First-principles data

Q: What does r2SCAN give for TaFeIrGa in F-43m?
A: The volume per atom is 14.3 Å3/atom.

Q: What does r2SCAN+rVV10 give for monoclinic C$_{18}$H$_{8}$N$_{2}$ in P2$_{1}$/c?
A: The second-order elastic constant C$_{44}$ is 24.3 GPa, the second-order elastic constant C$_{55}$ is 5.5 GPa, the second-order elastic constant C$_{66}$ is 5.0 GPa, the second-order elastic constant C$_{15}$ is 0.8 GPa, the second-order elastic constant C$_{25}$ is 3.0 GPa and the second-order elastic constant C$_{35}$ is 4.7 GPa.